compound; symmetry; system; functional; remark; result
(010) HfTa2C3 surface; Immm; film 9.0 angstroms in thickness; DFT-PBEsol; -; electronic density of states near the Fermi level (within about 0.2 eV) 0.187 states/eV per atom
(001) MoP4 surface; C2/c; film 5.5 angstroms in thickness; DFT (LDA); doubtful: it includes the strain energy of another functional's geometry; E_surf 1.4 J m⁻²
(001) rock-salt LaSb surface; -; film 9.8 angstroms in thickness; rev-vdW-DF2; doubtful: it includes the strain energy of another functional's geometry; E_surf 0.7 J m⁻²
Ni2P; P-62m; (10-10) surface, 10.1 Å film; DFT-PBEsol; -; electronic density of states near the Fermi level (within about 0.2 eV) 0.559 states/eV per atom
Ti6AgAu; Fm-3m; V_Ti^0 defect, relative to the pure elements, supercell of 32 atoms; PET-OMat-S (machine-learned potential); -; formation energy E_f 1.8 eV
Sc2AsPO8; I-4m2; -; DFT-r2SCAN; -; "unit cell dimension a 6.679 angstrom; c-axis length 5.969 angstrom"
YGaO3; R-3c; -; SevenNet-l3i5 (machine-learned potential); -; formation enthalpy -2.6 eV per atom
Y4Bi2NbSbO14; C2/m; -; DFT-PBE; doubtful; directional harmonic mean hole mass ⟨1/mh*⟩⁻¹ 2.124 m_e